DFT results

HfIr<sub>4</sub>Al<sub>3</sub> [P4/mmm, no. 123], neutral vacancy on the iridium sublattice, supercell size: 32 atoms | r2SCAN | density of electronic states g(E) within roughly 0.4 eV on either side of the Fermi level 0.280 states/eV per atom
Fe<sub>2</sub>Pd<sub>9</sub>Ni [P4/mmm, no. 123], neutral vacancy on the nickel sublattice, supercell size: 48 atoms | r2SCAN | density of electronic states g(E) within roughly 0.4 eV on either side of the Fermi level 0.791 states/eV per atom | spin polarisation in the vicinity of the Fermi level -42.71 % | largest on-site spin moment 3.559 μ_B
Ti<sub>5</sub>Co<sub>3</sub> [P6<sub>3</sub>/mcm, no. 193], neutral titanium-on-cobalt antisite defect, supercell size: 32 atoms | PBEsol | density of electronic states g(E) within roughly 0.4 eV on either side of the Fermi level 1.131 states/eV per atom
Nb<sub>3</sub>Si<sub>2</sub> [P4/mbm, no. 127], titanium substituting for niobium (6-fold site), 1/18 substitution | optPBE-vdW | density of electronic states g(E) within roughly 0.4 eV on either side of the Fermi level 0.587 states/eV per atom
UPS [P4/nmm], neutral O interstitial, 24-atom cell | TM | density of electronic states g(E) within roughly 0.4 eV on either side of the Fermi level 1.129 states/eV per atom | spin polarisation in the vicinity of the Fermi level 67.64 % | net spin magnetic moment per cell 17.56 μ_B | largest on-site spin moment 2.223 μ_B
Nb<sub>2</sub>PtGa<sub>3</sub> [P6<sub>3</sub>/mmc, no. 194] | PBEsol | density of electronic states g(E) within roughly 0.4 eV on either side of the Fermi level 0.374 states/eV per atom
Hf<sub>2</sub>Pt<sub>3</sub>Se<sub>5</sub>Te<sub>5</sub> [Cm, no. 8], chlorine substituting for selenium (site 1 of 5), 1/10 substitution | r2SCAN+D3(BJ) | density of electronic states g(E) within roughly 0.4 eV on either side of the Fermi level 0.199 states/eV per atom
Mg<sub>2</sub>Pd<sub>3</sub>Sb [P-3m1, no. 164] | vdW-DF2 | density of electronic states g(E) within roughly 0.4 eV on either side of the Fermi level 0.357 states/eV per atom
Pt3Si [Pnma] | AM05 | density of electronic states g(E) within roughly 0.4 eV on either side of the Fermi level 0.330 states/eV per atom
Pd<sub>9</sub>Au<sub>2</sub>Ag [P4/mmm, no. 123] | r2SCAN | density of electronic states g(E) within roughly 0.4 eV on either side of the Fermi level 1.147 states/eV per atom
TaTiVSnS<sub>8</sub> [P2/m, no. 10] | rev-vdW-DF2 | density of electronic states g(E) within roughly 0.4 eV on either side of the Fermi level 0.388 states/eV per atom | spin polarisation in the vicinity of the Fermi level 39.17 % | largest on-site spin moment 1.338 μ_B | alloy formation enthalpy from the P2/m parent compounds TaV<sub>2</sub>SnS<sub>8</sub> and TaTi<sub>2</sub>SnS<sub>8</sub> 4.669 meV atom⁻¹
Ta<sub>2</sub>NbRu<sub>4</sub>Co<sub>5</sub> [Pm, no. 6] | PBEsol | density of electronic states g(E) within roughly 0.4 eV on either side of the Fermi level 1.071 states/eV per atom
Mg3Pt4Zn [I4/mmm], neutral Zn vacancy, 32-atom cell | r2SCAN | density of electronic states g(E) within roughly 0.4 eV on either side of the Fermi level 0.233 states/eV per atom
Sr<sub>2</sub>Ag<sub>3</sub>Zn [Fmmm, no. 69], gallium substituting for zinc, 1/6 substitution | vdW-DF-cx | density of electronic states g(E) within roughly 0.4 eV on either side of the Fermi level 0.522 states/eV per atom
ordered Zr<sub>3</sub>In<sub>0.5</sub>Al<sub>0.5</sub> [P4/mmm, no. 123] | PBEsol | density of electronic states g(E) within roughly 0.4 eV on either side of the Fermi level 0.894 states/eV per atom
VAu3 [I4/mmm], neutral Au-on-V antisite, 32-atom cell | PBEsol | density of electronic states g(E) within roughly 0.4 eV on either side of the Fermi level 0.792 states/eV per atom | spin polarisation in the vicinity of the Fermi level 12.57 % | net spin magnetic moment per cell 3.041 μ_B | largest on-site spin moment 2.223 μ_B
ScAu4Zn3 [P4/mmm], neutral Au vacancy, 32-atom cell | WC | density of electronic states g(E) within roughly 0.4 eV on either side of the Fermi level 0.380 states/eV per atom
TiPt<sub>2</sub>Se<sub>3</sub>Te<sub>3</sub> [P3m1, no. 156], chlorine substituting for tellurium (site 3 of 3), 1/12 substitution | LDA | density of electronic states g(E) within roughly 0.4 eV on either side of the Fermi level 0.526 states/eV per atom | spin polarisation in the vicinity of the Fermi level 10.16 % | net spin magnetic moment per cell 0.843 μ_B | largest on-site spin moment 0.199 μ_B
Mn<sub>3</sub>Ge [P6<sub>3</sub>/mmc, no. 194], silver substituting for germanium, doped with 25% silver | HISS | density of electronic states g(E) within roughly 0.4 eV on either side of the Fermi level 0.384 states/eV per atom | spin polarisation in the vicinity of the Fermi level -35.43 % | net spin magnetic moment per cell 44.36 μ_B | largest on-site spin moment 3.784 μ_B
Nb<sub>2</sub>Pt<sub>3</sub> [C2/m, no. 12], gold substituting for platinum (next to 8 Nb and 4 Pt), 1/21 substitution | HSE06 | density of electronic states g(E) within roughly 0.4 eV on either side of the Fermi level 0.466 states/eV per atom
Hf<sub>2</sub>S [P6<sub>3</sub>/mmc, no. 194] | LDA | density of electronic states g(E) within roughly 0.4 eV on either side of the Fermi level 0.474 states/eV per atom
Ba<sub>3</sub>AlO<sub>5</sub> [I4/mcm, no. 140], zinc substituting for aluminum, 1/8 substitution | r2SCAN+SOC | density of electronic states g(E) within roughly 0.4 eV on either side of the Fermi level 0.834 states/eV per atom
RhPt<sub>4</sub>Pd<sub>7</sub> [P-3m1, no. 164], gold substituting for platinum (site 2 of 2), doped with 8.33% gold | r2SCAN | density of electronic states g(E) within roughly 0.4 eV on either side of the Fermi level 1.593 states/eV per atom
NbRu<sub>3</sub>Ni<sub>2</sub>Al<sub>4</sub> [Amm2, no. 38], neutral vacancy on the aluminum sublattice (next to 6 Al, 2 Ni and 6 Ru), supercell size: 40 atoms | HSEsol | density of electronic states g(E) within roughly 0.4 eV on either side of the Fermi level 0.297 states/eV per atom